Calculated properties

## monoclinic ordered Ge1.5Si1.5N4 (C2)
DFT (PBEsol) results
remark: doubtful
m_h* (harmonic average over directions): 1.372 m₀

## monoclinic ordered Ga0.75Al0.25As (Pm)
DFT (PBEsol) results
m_h* (harmonic average over directions): 0.126 m₀